Computed values

ZrGeSi₄O₁₂ (C222, No. 21) by WC (remark: doubtful: it includes the strain energy of another functional's geometry) -> ZrSi₂O₆–GeSi₂O₆ mixing energy (C222 endmembers as reference) 8.552 meV atom⁻¹